| Crystal | Case | Method | Remark | Calculated band gap (counting any defect levels) [eV] |
|---|---|---|---|---|
| tetragonal (P42/nmc) HfO2 with Y on 9.38% of the cation sites and V on 9.38% of the cation sites | stress-free, one quasi-random Hf26Y3V3O64 cell | DFT-HSE06 | not checked against measurements; the tetragonal cell is distorted, and is tetragonal only on average | 3.87 |